{"formula": "amorphous Ge₈Se₃₆S₅₆", "xc": "r2SCAN+rVV10", "remark": "a learned potential made the glass; this method failed its lab check; its conductivities tend to be low", "Allen-Feldman thermal conductivity (100 K) [W/(m K)]": 0.116, "Allen-Feldman thermal conductivity (150 K) [W/(m K)]": 0.123, "Allen-Feldman thermal conductivity (200 K) [W/(m K)]": 0.125, "Allen-Feldman thermal conductivity (250 K) [W/(m K)]": 0.127, "Allen-Feldman thermal conductivity (400 K) [W/(m K)]": 0.129, "Allen-Feldman thermal conductivity (500 K) [W/(m K)]": 0.129}
{"formula": "amorphous Ge₈As₃₉Te₅₃", "xc": "r2SCAN+rVV10", "remark": "a learned potential made the glass; this method failed its lab check; its conductivities tend to be low", "Allen-Feldman thermal conductivity at 300 K [W/(m K)]": 0.133, "thermal diffusivity at 300 K [mm²/s]": 0.107}